First-principles data

Crystal  Symmetry  Theory  Bulk modulus B [GPa]
tetragonal BaMgAsH  P4/nmm  DFT-PBEsol  39
trigonal CdZn₂STe₂  P3m1  Stillinger-Weber (force field)  59
monoclinic InGaTeS  Pm  r2SCAN+D3(BJ)  29
tetragonal Cr₂CoNi₅ intermetallic  I4/mmm  MEAM (force field)  199
monoclinic Li₈Te₃SeO₁₆  P2  DFT-PBEsol  73
rhombohedral AuInBi intermetallic  R3̄m  PET-MAD-S 1.6 (machine-learned potential)  59
hexagonal Co₃AgCu₃ intermetallic  P6₃mc  MACE-MPA-0 (machine-learned potential)  138
orthorhombic Nb₅WPtAl intermetallic  Pmm2  PET-OMat-S (machine-learned potential)  177
monoclinic rubidium sodium bromide (Rb₂Na₃Br₅)  C2/m  PET-OMat-S (machine-learned potential)  14
monoclinic potassium rubidium gold bromide (K₅RbAu₂Br₄)  C2  DFT-r2SCAN  15
Zr4Zn2ON  Amm2  MACE-MPA-0 (machine-learned potential)  152
monoclinic In₆BiSb₂Se₃  C2/m  PET-MAD-S 1.6 (machine-learned potential)  56
MgLaZnIn  F-43m  DFT-PBEsol  55
monoclinic manganese cobalt bismuth sulfide (Mn₂CoBi₃S₆)  C2/m  DFT-PBEsol  86
orthorhombic CdZn₂HgSTe₃  Amm2  MACE-MPA-0 (machine-learned potential)  41
tetragonal CoNi₄ intermetallic  I4/m  MACE-MPA-0 (machine-learned potential)  219
tetragonal Ca₂SF₂  I4/mmm  DFT-r2SCAN  71
monoclinic Sr₂Zn₂In₃Ga₃ intermetallic  C2  DFT-r2SCAN  50
tetragonal cesium rubidium selenide (CsRbSe)  P4/nmm  SevenNet-0 (machine-learned potential)  13
monoclinic RhPt₈Al₂ intermetallic  C2/m  DFT-PBEsol  255
tetragonal BaSr₂Zn intermetallic  P4mm  DFT-PBEsol  16
InAl3P3As  Pm  GFN1-xTB (tight binding)  67
Cu2ZrS3  C2/m  DFT-PBEsol  61
orthorhombic titanium zinc oxide (Ti₂ZnO)  Cmcm  MACE-MPA-0 (machine-learned potential)  149